LaAgF$_{4}$ (space group P$\bar{6}$, no. 174) / r²SCAN / ΔH$_{f}$: -3.4 eV/atom
Cr$_{2}$SnTeO$_{8}$ (space group Cmmm, no. 65) / r²SCAN+U / total magnetic moment per atom: 0.0 μB per atom